Simulation summary

## a-SiO2 (4.1 OH/nm²), reaction [C2H3O2]* + HfCp2Cl2 → Cl* + [C2H3O2]Hf(C5H5)2Cl (HfCp2Cl2 = dichlorobis(cyclopentadienyl)hafnium) at a full inhibitor layer of acetic acid (bound by AcOH + OH* → C2H3O2* + H2O; 3.4 per nm²), 1.45 nm² of surface per supercell
ωB97M-V//r2SCAN+rVV10 results
remark: not checked against measurements; one patch of a glass that a learned potential made; the slab has a lower form
net reaction energy with reactants and products at infinite separation: 0.41 eV

## the reaction (CH3)2NNH2* → N(CH3)2* + NH2* on Ir(111)
rev-vdW-DF2 results
remark: not checked against measurements
surface reaction energy ΔE, each adsorbate in its own cell: -0.88 eV

## otherwise bare AlN(10-10), reaction NH2* → NH* + H* (decomposition of an adsorbed fragment; the group's H moves to a surface N atom that is three or more bonds from its site, and its N atom bonds to a surface Al atom that is two bonds from its site) at two bonded surface atoms (Al-NH2 and N-H), slab model with a 1.23 nm² lateral cell
RPBE//r2SCAN+rVV10 results
remark: not checked against measurements; the initial surface has a lower form
ΔE_rxn: 0.45 eV

## clean copper (100) surface, reaction HfCl4 → HfCl3* + Cl* at a full inhibitor layer of aniline (bound by aniline → C6H6N* + ½ H2; 3.9 per nm²), 1.01 nm² of surface per supercell
r2SCAN+rVV10 results
remark: not checked against measurements; the inhibitors move aside, over an unknown barrier
reaction energy with the products still adsorbed, referenced to the separated reactants: -0.55 eV

## decomposition SiFN(CH3)2* → SiN(CH3)2* + F* over Si-terminated PtSi(011), indexed with b < a < c
r2SCAN+rVV10//rev-vdW-DF2 results
remark: not checked against measurements
surface reaction energy ΔE, each adsorbate in its own cell: -0.20 eV

## *RuH2(PF3)4 + *H → *RuH(PF3)4 + *H2 on Ru(0001)
optB88-vdW//rev-vdW-DF2 results
remark: this method puts whole depositions too far uphill; an adsorbed state has a lower form, perhaps behind a barrier; a bond is so stretched that an adsorbate may be little more than its pieces
surface reaction energy ΔE, each adsorbate in its own cell: -1.04 eV

## amorphous Si2N2O with 1.7 NH2, 3.4 OH and 3.4 NH per nm², reaction O-H* + SiH3Cl → O-SiH3* + HCl, 1.18 nm² cell
ωB97M-V//r2SCAN+rVV10 with a CCSD(T) cluster correction results
remark: not checked against measurements; its edge-sharing tetrahedra may be unusually reactive; one patch of a glass that a learned potential made; the slab has a lower form
reaction energy with the products still adsorbed, referenced to the separated reactants: -0.39 eV
net reaction energy with reactants and products at infinite separation: -0.32 eV
by-product desorption energy: 0.07 eV

## amorphous phase of HfO2, reaction Hf-O + CH3OH → Hf-OCH3 + H-O of one molecule with one Hf-O bond, one typical site: 2.17 Å bond, attacked Hf with 7 O neighbors, leaving O with 4 Hf neighbors, angles to the bond 101°, 106° and 130°
r2SCAN+rVV10 results
remark: this method missed its lab check on reaction energies; a learned potential made the glass; other bonds change too; the search is unsure in glasses with a metal; the attacked bond doesn't fully break
reaction energy relative to the gas-phase molecule and the pristine glass (negative = exothermic): 2.79 eV

## *(CH3)3CNH2 → *(CH3)3CNH + *H over Mo(321)
r2SCAN+rVV10//rev-vdW-DF2 results
remark: not checked against measurements
surface reaction energy ΔE, each adsorbate in its own cell: -1.31 eV

## Al(111) whose terrace holds 0.9 Br atoms per nm², etch step *AlBr2 + *Br → AlBr3(g) (the Al is an adatom, and takes Br from the terrace), periodic surface cell, 1.10 nm² in area
r2SCAN+rVV10 results
remark: not checked against measurements
net reaction energy after product desorption: 1.03 eV
reaction energy excluding product desorption: -0.34 eV
E_des of the gaseous product: 1.36 eV

## otherwise bare Si0.25Ge0.75(001)-2×1 surface, biaxially strained by −3.0% to match the in-plane lattice of Si, reaction Cl* + H* → HCl(g) (recombinative desorption) at the two atoms of one dimer (Si-Cl and Si-H), slab model with a 2.36 nm² lateral cell
RPBE//r2SCAN+rVV10 results
remark: not checked against measurements; one random arrangement of the alloy
reaction energy including product desorption: 2.18 eV
surface reaction energy excluding product desorption: 2.15 eV
product desorption energy: 0.03 eV

## elementary step *TiNCl → *TiN + *Cl over N/Ti-terminated TiN(100)
r2SCAN+rVV10//rev-vdW-DF2 results
remark: this method puts whole depositions too far uphill
surface reaction energy ΔE, each adsorbate in its own cell: 1.22 eV